Simulation summary

With HSE06 on r2SCAN geometries, we obtain for the P63mc phase of ZnO incorporating 1.2×10²¹ Ti atoms per cm³ in place of 2.78% of its Zn atoms (neutral dopants in a periodic supercell, undoped r2SCAN lattice parameters, without SOC) (remark: not checked against measurements) a mean energy of the lowest minority-spin Ti d level in the conduction band (above the valence band edge) of 4.37 eV, a bottom of the lowest minority-spin Ti d level in the conduction band (above the valence band edge) of 4.35 eV, a top of the lowest minority-spin Ti d level in the conduction band (above the valence band edge) of 4.39 eV, a filling of the lowest minority-spin Ti d level in the conduction band of 0.0 % and a share on Ti of the lowest minority-spin Ti d level in the conduction band of 83 %.
Calculations on InGaZnO4 (R3m) with Ti on 25% of the In sites (3.1×10²¹ cm⁻³) (crystal with Ga and Zn in separate layers, periodic array of neutral dopants, at the undoped r2SCAN lattice, no spin-orbit coupling) with LAK on r2SCAN geometries (remark: not checked against measurements; dopant states pin the Fermi level, so the carrier count is an estimate) yield a mean energy of the lowest minority-spin Ti d level in the conduction band (above the valence band edge) of 4.20 eV, a bottom of the lowest minority-spin Ti d level in the conduction band (above the valence band edge) of 3.87 eV, a top of the lowest minority-spin Ti d level in the conduction band (above the valence band edge) of 4.34 eV, a filling of the lowest minority-spin Ti d level in the conduction band of 0.0 % and a share on Ti of the lowest minority-spin Ti d level in the conduction band of 68 %.
Calculations on β-Ga2O3:Ti (C2/m, [Ti] = 9.5×10²⁰ cm⁻³, on 2.5% of Ga sites) (dopants: neutral and periodic, site neighbors: 6 O, lattice: undoped r2SCAN, SOC: off) with r2SCAN (remark: not checked against measurements; dopant states pin the Fermi level, so the carrier count is an estimate) yield a mean energy of the lowest minority-spin Ti d level in the conduction band (above the valence band edge) of 5.04 eV, a bottom of the lowest minority-spin Ti d level in the conduction band (above the valence band edge) of 4.91 eV, a top of the lowest minority-spin Ti d level in the conduction band (above the valence band edge) of 5.14 eV, a filling of the lowest minority-spin Ti d level in the conduction band of 0.0 % and a share on Ti of the lowest minority-spin Ti d level in the conduction band of 76 %.